{"formula": "ordered Cd₀.₅Zn₀.₅Te", "sg": "P3m1, no. 156", "case": "+0.8% isotropic strain within the (0001) plane", "xc": "HSE06@PBE", "computed energy band gap [eV]": 1.7}
{"formula": "CoCu3", "sg": "P63/mmc", "xc": "PET-OMat-S (machine-learned potential)", "remark": "without LO-TO splitting", "highest phonon wavenumber at q = 0 (without LO–TO splitting) [1/cm]": 264}